interstitial molecular H₂ in amorphous InGaZnO₄ quenched at 3 K/ps, averaged over sites lining the voids
functional: DD-PBE0 + transition-state theory with r2SCAN prefactors
remark: a learned potential made the glass; not checked against measurements
log10 of the per-second rate, lowest barrier, for H₂ → metal-site H + hydroxyl at charge 0 and 100 °C: 4.7
log10 of the per-second rate, lowest barrier, for H₂ → metal-site H + hydroxyl at charge 0 and 250 °C: 6.8
log10 of the per-second rate, lowest barrier, for H₂ → metal-site H + hydroxyl at charge 0 and 400 °C: 8.0

interstitial H in amorphous In-Ga-Zn-O with an In:Ga:Zn atomic ratio of 3:1:2, averaged over sites
functional: HSE06 + transition-state theory with r2SCAN prefactors
remark: a learned potential made the glass; not checked against measurements; in r2SCAN it would probably ionise first at some sites
order of magnitude (log10) of the per-second rate of the lowest-barrier H hop among the metals at 100 °C, charge state -1: 2.0
order of magnitude (log10) of the per-second rate of the lowest-barrier H hop among the metals at 250 °C, charge state -1: 5.2
order of magnitude (log10) of the per-second rate of the lowest-barrier H hop among the metals at 400 °C, charge state -1: 7.0

O vacancy holding one H in amorphous In-Zn oxide (In:Zn = 1:5), averaged over sites
functional: DD-PBE0 + transition-state theory with r2SCAN prefactors
remark: a learned potential made the glass; not checked against measurements; in r2SCAN it would probably ionise first at some sites
log10 k_hop(100 °C) in s⁻¹, minimum-Ea transfer of H from a metal cation to a lattice oxygen giving OH, charge state +1: -3.5
log10 k_hop(250 °C) in s⁻¹, minimum-Ea transfer of H from a metal cation to a lattice oxygen giving OH, charge state +1: 1.2
log10 k_hop(400 °C) in s⁻¹, minimum-Ea transfer of H from a metal cation to a lattice oxygen giving OH, charge state +1: 4.0

V_O-2H complex in a-InGaZnO with In:Ga:Zn = 1:3:2, averaged over sites
functional: HSE06 + transition-state theory with r2SCAN prefactors
remark: a learned potential made the glass; not checked against measurements
log10 of the rate per second for two H on metal sites converting to one H on metal and a hydroxyl, lowest-barrier path, charge 0, at 100 °C: -4.7
log10 of the rate per second for two H on metal sites converting to one H on metal and a hydroxyl, lowest-barrier path, charge 0, at 250 °C: 0.5
log10 of the rate per second for two H on metal sites converting to one H on metal and a hydroxyl, lowest-barrier path, charge 0, at 400 °C: 3.5

interstitial H in amorphous In-Ga-Zn-O with an In:Ga:Zn atomic ratio of 4:1:1, averaged over sites
functional: DD-PBE0 + transition-state theory with r2SCAN prefactors
remark: a learned potential made the glass; not checked against measurements; only 5 of 28 sites gave a value; in r2SCAN it would probably ionise first at most sites; a larger cell would probably lower r2SCAN's barrier at most sites
log10 k_hop(100 °C) in s⁻¹, minimum-Ea transfer of H from a metal cation to a lattice oxygen giving OH, charge state -1: -2.3
log10 k_hop(250 °C) in s⁻¹, minimum-Ea transfer of H from a metal cation to a lattice oxygen giving OH, charge state -1: 2.2
log10 k_hop(400 °C) in s⁻¹, minimum-Ea transfer of H from a metal cation to a lattice oxygen giving OH, charge state -1: 4.8

amorphous In-Zn-O (In:Zn = 2:1) containing one interstitial H₂ molecule, averaged over sites lining the voids
functional: HSE06 + transition-state theory with r2SCAN prefactors
remark: a learned potential made the glass; not checked against measurements; only 4 of 8 sites gave a value
log10 of the per-second rate, lowest barrier, for H₂ → metal-site H + hydroxyl at charge 0 and 100 °C: 5.7
log10 of the per-second rate, lowest barrier, for H₂ → metal-site H + hydroxyl at charge 0 and 250 °C: 7.5
log10 of the per-second rate, lowest barrier, for H₂ → metal-site H + hydroxyl at charge 0 and 400 °C: 8.5

interstitial molecular H₂ in amorphous In-Ga-Zn-O with In:Ga:Zn of 5:1:3, averaged over sites lining the voids
functional: r2SCAN + transition-state theory
remark: a learned potential made the glass; not checked against measurements
log10 of the per-second rate, lowest barrier, for H₂ → metal-site H + hydroxyl at charge 0 and 100 °C: 7.5
log10 of the per-second rate, lowest barrier, for H₂ → metal-site H + hydroxyl at charge 0 and 250 °C: 8.9
log10 of the per-second rate, lowest barrier, for H₂ → metal-site H + hydroxyl at charge 0 and 400 °C: 9.6

interstitial H in amorphous In-Ga-Zn-O with an In:Ga:Zn atomic ratio of 1:1:4, averaged over sites
functional: HSE06 (relaxed in HSE06) + transition-state theory with r2SCAN prefactors
remark: a learned potential made the glass; not checked against measurements; only 11 of 24 sites gave a value; in r2SCAN it would probably ionise first at some sites; a larger cell would probably lower r2SCAN's barrier at most sites
log10 k_hop(100 °C) in s⁻¹, minimum-Ea transfer of H from a metal cation to a lattice oxygen giving OH, charge state -1: -1.4
log10 k_hop(250 °C) in s⁻¹, minimum-Ea transfer of H from a metal cation to a lattice oxygen giving OH, charge state -1: 2.8
log10 k_hop(400 °C) in s⁻¹, minimum-Ea transfer of H from a metal cation to a lattice oxygen giving OH, charge state -1: 5.2

an interstitial H2 molecule in amorphous In-Ga-Zn oxide (In:Ga:Zn = 3:1:1), mean over sites beside voids
functional: r2SCAN + transition-state theory
remark: a learned potential made the glass; not checked against measurements
log10 k for the minimum-barrier hop of H₂ to a new site (k in s⁻¹), q = 0, at 100 °C: -3.3
log10 k for the minimum-barrier hop of H₂ to a new site (k in s⁻¹), q = 0, at 250 °C: 1.1
log10 k for the minimum-barrier hop of H₂ to a new site (k in s⁻¹), q = 0, at 400 °C: 3.6

an interstitial H2 molecule in amorphous In2O3, mean over sites beside voids
functional: HSE06 + transition-state theory with r2SCAN prefactors
remark: a learned potential made the glass; not checked against measurements
log10 of the per-second rate, lowest barrier, for H₂ → metal-site H + hydroxyl at charge 0 and 100 °C: 8.0
log10 of the per-second rate, lowest barrier, for H₂ → metal-site H + hydroxyl at charge 0 and 250 °C: 9.1
log10 of the per-second rate, lowest barrier, for H₂ → metal-site H + hydroxyl at charge 0 and 400 °C: 9.8

hydrogen interstitial (H_i) in amorphous In-Ga oxide with In:Ga = 1:5, averaged over sites
functional: HSE06 + transition-state theory with r2SCAN prefactors
remark: a learned potential made the glass; not checked against measurements
log10(k/s⁻¹) for the lowest-barrier proton transfer between O atoms at 100 °C, q = +1: 3.0
log10(k/s⁻¹) for the lowest-barrier proton transfer between O atoms at 250 °C, q = +1: 5.9
log10(k/s⁻¹) for the lowest-barrier proton transfer between O atoms at 400 °C, q = +1: 7.5

interstitial H in amorphous In-Ga-Zn oxide (In:Ga:Zn = 1:2:1), mean over sites
functional: DD-PBE0 + transition-state theory with r2SCAN prefactors
remark: a learned potential made the glass; not checked against measurements; only 14 of 32 sites gave a value; in r2SCAN it would probably ionise first at some sites; a larger cell would probably lower r2SCAN's barrier at some sites
log10 k_hop(100 °C) in s⁻¹, minimum-Ea transfer of H from a metal cation to a lattice oxygen giving OH, charge state -1: -2.4
log10 k_hop(250 °C) in s⁻¹, minimum-Ea transfer of H from a metal cation to a lattice oxygen giving OH, charge state -1: 2.0
log10 k_hop(400 °C) in s⁻¹, minimum-Ea transfer of H from a metal cation to a lattice oxygen giving OH, charge state -1: 4.5

an O vacancy in amorphous Ga-Zn oxide (Ga:Zn = 1:5), mean over sites
functional: DD-PBE0 + transition-state theory with r2SCAN prefactors
remark: a learned potential made the glass; not checked against measurements; in r2SCAN it would probably ionise first at most sites; a larger cell would probably lower r2SCAN's barrier at most sites
log10(rate/s⁻¹) at T = 100 °C, vacancy migration by the lowest-barrier single hop, charge 0: -9.9
log10(rate/s⁻¹) at T = 250 °C, vacancy migration by the lowest-barrier single hop, charge 0: -3.1
log10(rate/s⁻¹) at T = 400 °C, vacancy migration by the lowest-barrier single hop, charge 0: 0.6

interstitial H in amorphous Ga-Zn oxide (Ga:Zn = 1:2), mean over sites
functional: HISS + transition-state theory with r2SCAN prefactors
remark: a learned potential made the glass; not checked against measurements
log10(k/s⁻¹) for the lowest-barrier proton transfer between O atoms at 100 °C, q = +1: 5.1
log10(k/s⁻¹) for the lowest-barrier proton transfer between O atoms at 250 °C, q = +1: 7.4
log10(k/s⁻¹) for the lowest-barrier proton transfer between O atoms at 400 °C, q = +1: 8.7

hydrogen interstitial (H_i) in amorphous In-Zn oxide with In:Zn = 5:1, averaged over sites
functional: HSE06 (relaxed in HSE06) + transition-state theory with r2SCAN prefactors
remark: a learned potential made the glass; not checked against measurements
log10(k/s⁻¹) for the lowest-barrier proton transfer between O atoms at 100 °C, q = +1: 5.0
log10(k/s⁻¹) for the lowest-barrier proton transfer between O atoms at 250 °C, q = +1: 7.3
log10(k/s⁻¹) for the lowest-barrier proton transfer between O atoms at 400 °C, q = +1: 8.5

hydrogen interstitial (H_i) in amorphous In-Ga oxide with In:Ga = 2:1, averaged over sites
functional: DD-PBE0 + transition-state theory with r2SCAN prefactors
remark: a learned potential made the glass; not checked against measurements
log10(k/s⁻¹) for the lowest-barrier proton transfer between O atoms at 100 °C, q = +1: 4.2
log10(k/s⁻¹) for the lowest-barrier proton transfer between O atoms at 250 °C, q = +1: 6.7
log10(k/s⁻¹) for the lowest-barrier proton transfer between O atoms at 400 °C, q = +1: 8.1

an O vacancy holding one H in amorphous In-Ga oxide (In:Ga = 1:2), mean over sites
functional: HSE06 + transition-state theory with r2SCAN prefactors
remark: a learned potential made the glass; not checked against measurements
log10 k_hop(100 °C) in s⁻¹, minimum-Ea transfer of H from a metal cation to a lattice oxygen giving OH, charge state +1: -2.5
log10 k_hop(250 °C) in s⁻¹, minimum-Ea transfer of H from a metal cation to a lattice oxygen giving OH, charge state +1: 2.0
log10 k_hop(400 °C) in s⁻¹, minimum-Ea transfer of H from a metal cation to a lattice oxygen giving OH, charge state +1: 4.5

oxygen vacancy in amorphous mixed In–Zn oxide, metal ratio In:Zn = 1:1, averaged over sites
functional: r2SCAN + transition-state theory
remark: a learned potential made the glass; not checked against measurements
log10(rate/s⁻¹) at T = 100 °C, vacancy migration by the lowest-barrier single hop, charge +2: 5.2
log10(rate/s⁻¹) at T = 250 °C, vacancy migration by the lowest-barrier single hop, charge +2: 7.4
log10(rate/s⁻¹) at T = 400 °C, vacancy migration by the lowest-barrier single hop, charge +2: 8.7

hydrogen interstitial in a-Ga₂O₃, averaged over sites
functional: HSE06 + transition-state theory with r2SCAN prefactors
remark: a learned potential made the glass; not checked against measurements; in r2SCAN it would probably ionise first at some sites
order of magnitude (log10) of the per-second rate of the lowest-barrier H hop among the metals at 100 °C, charge state -1: 1.3
order of magnitude (log10) of the per-second rate of the lowest-barrier H hop among the metals at 250 °C, charge state -1: 4.7
order of magnitude (log10) of the per-second rate of the lowest-barrier H hop among the metals at 400 °C, charge state -1: 6.6

amorphous In-Ga-O (In:Ga = 3:1) containing one interstitial H₂ molecule, averaged over sites lining the voids
functional: HSE06 (relaxed in HSE06) + transition-state theory with r2SCAN prefactors
remark: a learned potential made the glass; not checked against measurements
log10 k for the minimum-barrier hop of H₂ to a new site (k in s⁻¹), q = 0, at 100 °C: 2.0
log10 k for the minimum-barrier hop of H₂ to a new site (k in s⁻¹), q = 0, at 250 °C: 5.0
log10 k for the minimum-barrier hop of H₂ to a new site (k in s⁻¹), q = 0, at 400 °C: 6.7

oxygen vacancy in amorphous mixed In–Zn oxide, metal ratio In:Zn = 1:2, averaged over sites
functional: HISS + transition-state theory with r2SCAN prefactors
remark: a learned potential made the glass; not checked against measurements
log10(rate/s⁻¹) at T = 100 °C, vacancy migration by the lowest-barrier single hop, charge +2: 6.6
log10(rate/s⁻¹) at T = 250 °C, vacancy migration by the lowest-barrier single hop, charge +2: 8.5
log10(rate/s⁻¹) at T = 400 °C, vacancy migration by the lowest-barrier single hop, charge +2: 9.5

an O vacancy holding one H in amorphous Ga-Zn oxide (Ga:Zn = 5:1), mean over sites
functional: HISS + transition-state theory with r2SCAN prefactors
remark: a learned potential made the glass; not checked against measurements
order of magnitude (log10) of the per-second rate of the lowest-barrier H hop among the metals at 100 °C, charge state +1: -8.4
order of magnitude (log10) of the per-second rate of the lowest-barrier H hop among the metals at 250 °C, charge state +1: -2.2
order of magnitude (log10) of the per-second rate of the lowest-barrier H hop among the metals at 400 °C, charge state +1: 1.2

interstitial H in amorphous In-Ga-Zn-O with an In:Ga:Zn atomic ratio of 10:1:1, averaged over sites
functional: DD-PBE0 + transition-state theory with r2SCAN prefactors
remark: a learned potential made the glass; not checked against measurements
log10(k/s⁻¹) for the lowest-barrier proton transfer between O atoms at 100 °C, q = +1: 4.7
log10(k/s⁻¹) for the lowest-barrier proton transfer between O atoms at 250 °C, q = +1: 7.1
log10(k/s⁻¹) for the lowest-barrier proton transfer between O atoms at 400 °C, q = +1: 8.4

V_O-2H complex in a-InGaZnO with In:Ga:Zn = 4:2:3, averaged over sites
functional: r2SCAN + transition-state theory
remark: a learned potential made the glass; not checked against measurements; in r2SCAN it would probably ionise first at some sites
order of magnitude (log10) of the per-second rate of the lowest-barrier H hop among the metals at 100 °C, charge state 0: 4.9
order of magnitude (log10) of the per-second rate of the lowest-barrier H hop among the metals at 250 °C, charge state 0: 7.3
order of magnitude (log10) of the per-second rate of the lowest-barrier H hop among the metals at 400 °C, charge state 0: 8.3